Simulation summary

formula, space group, case, method, remark, result
SiGe, P-6m2, -, PET-OMat-S (machine-learned potential), -, bulk elastic modulus 73 GPa
MoW2O9, Cmmm, +1.5% uniaxial strain along [001], r2SCAN+rVV10, -, calculated minimum direct band gap 1.363 eV
orthorhombic ZnSiN2, -, -0.5% biaxial strain in the (001) plane, PBE+D3(BJ)+U, doubtful, harmonic mean of the directional hole effective masses 1.276 m_e
CdNiO2, P3m1, -, MACE-MPA-0 (machine-learned potential), doubtful: it relaxed to a cell whose proportions differ from the given one's by over 8%, bulk elastic modulus 96 GPa
SrCaTi2O6, Fm-3m, -, PBEsol, -, electron band mass 0.53 m_e
WCu, R-3m, -, PBEsol, -, electronic DOS in a window of about ±0.2 eV centered on the Fermi energy 0.610 states/eV per atom; ⟨v_F⟩ 5.837 10⁵ m/s
BiSbSe3, R3m, R3m order with 50% unlike pairs, PBE+D3(BJ), -, formation energy -0.34 eV/atom
Ga4B3P7, Cm, "+3% uniaxial strain along [001], other dimensions held", LDA, -, electron band mass 0.32 m_e
SrPd2Ga2, I4/mmm, -, PBE, -, formation energy -0.70 eV/atom
Bi2OTe2, P4/nmm, on the lattice of Bi2OSe2, r2SCAN+D3(BJ), -, average nearest-neighbor distance ⟨d_NN⟩ 2.618 Å; average Te-site bond length (first coordination sphere) 2.878 Å
Sn3Si7, R3m, -, PET-OMat-S (machine-learned potential), -, modulus of rigidity (Hill average) 40.78 GPa; aggregate Young's modulus Y (VRH) 100.7 GPa; elastic stiffness c11 121.0 GPa; elastic stiffness c12 36.99 GPa; elastic stiffness c13 29.63 GPa; elastic stiffness c33 134.5 GPa
InScPI, P4mm, at 3 GPa, optB88-vdW, -, mean atomic volume 24.6 Å^3/atom